Simulation summary

## Au2Ga4Pd in C2/m, #12
r2SCAN meta-GGA results
resistivity–mean free path product along the worst axis: 19.9 ×10⁻¹⁶ Ω m²

## KInZrF6 in P-31c
r2SCAN meta-GGA results
electron effective mass m*: 0.89 m_e

## K2YIO6 in Fm-3m
r²SCAN shifted to the HSE06 gap results
photon energy at which the direct absorption coefficient reaches 10 μm⁻¹: 5.76 eV
direct absorption coefficient at 589 nm: 0.00 per μm
ideal solar cell efficiency for a 0.5 μm thick absorber with direct absorption only: 0.0 %

## CuMo2O8Zn in P1, #1
r2SCAN meta-GGA results
bulk modulus: 68 GPa